First-principles data

[DD-RSH-CAM + a hydrogenic model with r²SCAN's band mass] zinc-blende InSb [F-43m], B on Sb's site (remark: an unsure finite-size correction; spin-orbit coupling matters here, and is left out; this method missed its lab check): (0/-) level relative to the valence band maximum = 0.02 eV, (0/-) level's depth below the conduction band minimum = 0.42 eV, (-/2-) level relative to the valence band maximum = 0.07 eV, (-/2-) level's depth below the conduction band minimum = 0.37 eV
[transition-state theory on r²SCAN-D4//PBE0-D3(BJ)] gas-phase reaction SnMe3(NMe2) → SnHMe3 + MeN=CH2 (remark: not checked against measurements): log10 of the high-pressure-limit rate constant in s⁻¹ at 200 °C = -12.9, log10 of the high-pressure-limit rate constant in s⁻¹ at 300 °C = -8.3, log10 of the high-pressure-limit rate constant in s⁻¹ at 400 °C = -5.1
[PBEsol] 3-atom Mo cluster on TiN(111) terminated by a complete NH layer at the positions of the next N layer, lowest-energy structure found, unreacted with the surface (remark: the same calculation in r2SCAN+rVV10 missed its lab check; rests on an intact structure that is metastable against reacting with the surface; an idealized termination): E_b/n relative to isolated adatoms (positive = attractive) = 0.34 eV, binding energy of one atom to the rest of the adsorbed cluster, relative to an isolated adatom (positive if bound) = 0.80 eV, energy per atom relative to the bulk metal = 2.61 eV, per-atom atomization energy of the supported cluster, to free atoms and the bare surface = 4.51 eV
[r²SCAN ΔSCF on r²SCAN+rVV10 geometries] clean (0001) face of Al2O3 in the alpha phase, Cl atom (bonded to Al of the surface; Cl-surface Al 2.13 Å) of the adsorbed product of the step HfCl3* → HfCl2* + Cl* (earlier: HfCl4 dissociates at its bond to Cl), adsorbed at a surface density of 0.73 × 10¹⁴ per cm² (remark: its lab check passed, but had no case like this; the product may have lower forms): E_B(Cl 2p3/2) (adsorbate-free surface E_vac = 0, calibrated to one experimental line) = 203.12 eV
[rev-vdW-DF2] SiH4/Co(0001) (remark: some starts fell apart, so it may be short-lived): d_min(Si–Co), adsorbate Si to surface Co = 2.23 angstrom, d_min(H–Co), adsorbate H to surface Co = 1.56 angstrom, longest Si–H bond in the adsorbed species = 1.81 angstrom
[r²SCAN] La_Hf in the W(110)/a-HfO2/W(110) stack with 6.2 excess O per nm², 2.7 Å from the electrode's outermost atomic layer at interface 1, bonded to 7 O, 8.8×10¹³ cm⁻² (remark: one site in one model): electron transfer to the electrode from the defect (QTAIM/Bader), number of electrons = -0.09, d(La–O), shortest bond of the La atom = 2.33 angstrom, Bader charge of the La atom = 2.09 e
[ωB97M-V//ωB97X-D3(BJ)] Cl atom elimination from CoCl(CO) upon gas-phase electron capture to leave the Co(CO)⁻ anion (remark: not checked against measurements; unsure, as CCSD(T) disagrees; spin-contaminated): thermodynamic threshold energy at 0 K = 4.11 eV
[optB88-vdW//rev-vdW-DF2] CHCCHCHCCHO adsorbed on W(110) (remark: the same calculation in rev-vdW-DF2 missed its lab check): ΔE_form with CH4, H2O and H2 gases as the energy reference = 3.38 eV